First-principles data

Sc5HfCu4 (P4/mmm), Zr substituting for Hf, 1 in 4; r²SCAN; D(E) averaged from about 0.4 eV below to about 0.4 eV above E_F 0.845 states/eV per atom
C1 O1 Zr6 (#155), neutral vacant zirconium site (next to 2 C), 32-atom simulation cell; PBEsol; D(E) averaged from about 0.4 eV below to about 0.4 eV above E_F 0.854 states/eV per atom
Bi1 Te1 Y2 (#166), neutral oxygen at an interstitial site, 28-atom simulation cell; HSE06; D(E) averaged from about 0.4 eV below to about 0.4 eV above E_F 0.298 states/eV per atom
Ir1 Sn2 Zr6 (#189), bismuth-for-tin substitution, substitution level 1/6; r²SCAN; D(E) averaged from about 0.4 eV below to about 0.4 eV above E_F 0.911 states/eV per atom
Ce2 Mg1 Si2 (#127), neutral vacant magnesium site, 30-atom simulation cell; PBEsol; D(E) averaged from about 0.4 eV below to about 0.4 eV above E_F 3.588 states/eV per atom; net spin magnetisation per cell 5.743 Bohr magnetons; maximum spin magnetic moment on a single atom 0.497 Bohr magnetons
Fe1 Pd12 Ti3 (#187), neutral vacant palladium site (next to 2 Fe, 8 Pd and 2 Ti), 48-atom simulation cell; r²SCAN (remark: doubtful: the average over energy may be far from the value at the Fermi level itself, and can even change the other way); D(E) averaged from about 0.4 eV below to about 0.4 eV above E_F 0.422 states/eV per atom; spin polarization around the Fermi energy -19.30 %
Fe3 Mn1 Ni4 (#10); vdW-DF-cx; D(E) averaged from about 0.4 eV below to about 0.4 eV above E_F 0.898 states/eV per atom; spin polarization around the Fermi energy -34.78 %; maximum spin magnetic moment on a single atom 3.143 Bohr magnetons
A15 Nb3Pt, rhodium-for-platinum substitution, substitution level 1/8; r2SCAN+SOC; D(E) averaged from about 0.4 eV below to about 0.4 eV above E_F 1.027 states/eV per atom
rock-salt InP, antimony-for-phosphorus substitution, substitution level 1/16; r²SCAN; D(E) averaged from about 0.4 eV below to about 0.4 eV above E_F 0.460 states/eV per atom
ordered Hf0.75Zr0.25N (#187), neutral vacant hafnium site (site 2 of 2), 32-atom simulation cell; r²SCAN; D(E) averaged from about 0.4 eV below to about 0.4 eV above E_F 0.243 states/eV per atom
Pt5CdP (P4/mmm); r²SCAN; D(E) averaged from about 0.4 eV below to about 0.4 eV above E_F 0.408 states/eV per atom
Ag3 La4 Sn1 (#139), indium-for-tin substitution, substitution level 1/4; PBEsol; D(E) averaged from about 0.4 eV below to about 0.4 eV above E_F 1.047 states/eV per atom
Ag1 La1 Y4 (#123); HSE12s; D(E) averaged from about 0.4 eV below to about 0.4 eV above E_F 1.258 states/eV per atom
B1 Mg2 Pt6 (#225), neutral magnesium-on-platinum antisite defect, 36-atom simulation cell; PBEsol; D(E) averaged from about 0.4 eV below to about 0.4 eV above E_F 0.335 states/eV per atom
A15 Nb3Sn (#223), tungsten-for-tin substitution, substitution level 1/8; r²SCAN; D(E) averaged from about 0.4 eV below to about 0.4 eV above E_F 0.981 states/eV per atom
TaNi7 (P-6m2), neutral Ni vacancy (site 2 of 3), 24-atom cell; SG4; D(E) averaged from about 0.4 eV below to about 0.4 eV above E_F 1.374 states/eV per atom